DFT results

Ga$_2$SSe in P1 | rVV10 (remark: doubtful: it relaxed to a cell whose proportions differ from the given one's by over 8%) | max. Γ phonon freq. (computed cell) 316.9 1/cm | mixing energy relative to GaS and GaSe in the R$\bar{3}$m structure 4.010 meV per atom
Bi$_2$O$_6$S in Ccce | r²SCAN+D3(BJ)-ATM | max. Γ phonon freq. (computed cell) 1129 1/cm
CaHfO$_6$PbZr in Cm | SevenNet-l3i5 (machine-learned potential) | max. Γ phonon freq. (computed cell) 751.8 1/cm
Cs2SeF2BrCl3 in Fmm2 | DFT (PBEsol) | max. Γ phonon freq. (computed cell) 447.9 1/cm
B$_3$PSb$_2$ in Cmc2$_1$ | r2SCAN meta-GGA | max. Γ phonon freq. (computed cell) 741.2 1/cm | mixing energy relative to BP and BSb in the P63mc structure 45.09 meV per atom
PRbS$_2$ in Cc | MACE-MPA-0 (machine-learned potential) | max. Γ phonon freq. (computed cell) 546.9 1/cm
BiCs$_2$PSr$_2$ in P4mm | r2SCAN meta-GGA | max. Γ phonon freq. (computed cell) 190.0 1/cm
In$_2$NP in P$\bar{4}$m2 | r2SCAN meta-GGA | max. Γ phonon freq. (computed cell) 464.0 1/cm | mixing energy relative to InP and InN in the F$\bar{4}$3m structure 156.1 meV per atom
BrCaCl$_5$Li$_2$Mg in P1 | r2SCAN meta-GGA | max. Γ phonon freq. (computed cell) 306.6 1/cm | mixing energy relative to Li$_2$CaMgCl$_6$ and Li$_2$CaMgBr$_6$ in the R3 structure 0.972 meV per atom
Br$_6$MnPt in R$\bar{3}$ | HSE06 hybrid DFT | max. Γ phonon freq. (computed cell) 231.7 1/cm
Fe$_{10}$GeSi in C2/m | r2SCAN meta-GGA (remark: doubtful) | max. Γ phonon freq. (computed cell) 343.7 1/cm | mixing energy relative to Fe$_5$Si and Fe$_5$Ge in the P$\bar{3}$m1 structure 1.490 meV per atom
Hf$_2$O$_6$Sn in P$\bar{3}$1m | r2SCAN meta-GGA | max. Γ phonon freq. (computed cell) 720.3 1/cm
C$_2$HfTa$_2$ in Immm | PET-MAD-S 1.6 (machine-learned potential) | max. Γ phonon freq. (computed cell) 690.9 1/cm
rhombohedral barium titanium oxide | DFT (PBEsol) | max. Γ phonon freq. (computed cell) 767.8 1/cm
As$_3$Li$_4$PZn$_4$ in Cm | HSE06 hybrid DFT | max. Γ phonon freq. (computed cell) 329.0 1/cm | mixing energy relative to LiZnAs and LiZnP in the P63mc structure 3.038 meV per atom
Ag$_2$Cu in Fmmm | EAM (force field) (remark: doubtful: the cells may differ in a second way, such as a distortion that only some of them made, so their differences needn't come from the stated change) | max. Γ phonon freq. (computed cell) 190.6 1/cm
LiAlTe2 in I-42d | DFT (PBEsol) | max. Γ phonon freq. (computed cell) 336.4 1/cm
MnAu4 in C2/m | CHGNet 0.3.0 (machine-learned potential) (remark: not the ground state) | max. Γ phonon freq. (computed cell) 102.9 1/cm
C$_2$CsN$_2$Rb in Pmm2 | HSE06 hybrid DFT | max. Γ phonon freq. (computed cell) 2177 1/cm
KRbLi2Te2 in P4mm | r2SCAN meta-GGA | max. Γ phonon freq. (computed cell) 324.5 1/cm
AsSb$_2$Se in C2/m | MACE-MPA-0 (machine-learned potential) (remark: doubtful: it relaxed to a cell whose proportions differ from the given one's by over 8%) | max. Γ phonon freq. (computed cell) 134.7 1/cm
AgNi$_5$ in Cmmm | PET-OMat-S (machine-learned potential) | max. Γ phonon freq. (computed cell) 281.0 1/cm
CrF$_5$Rb$_2$ in P4/mmm, (001)-plane biaxial strain: +3% | DFT (PBEsol) | max. Γ phonon freq. (computed cell) 615.2 1/cm | maximum spin magnetic moment on a single atom 2.467 μ_B | E(ε) − E(0) 4.411 meV per atom | average in-plane stress (σ$_{xx}$ + σ$_{yy}$)/2 (tensile > 0) 1.214 GPa
As$_8$CaGa$_4$Sr$_5$ in C2 | HSE06 hybrid DFT | max. Γ phonon freq. (computed cell) 247.1 1/cm | mixing energy relative to Ca$_3$Ga$_2$As$_4$ and Sr$_3$Ga$_2$As$_4$ in the C2/c structure -7.518 meV per atom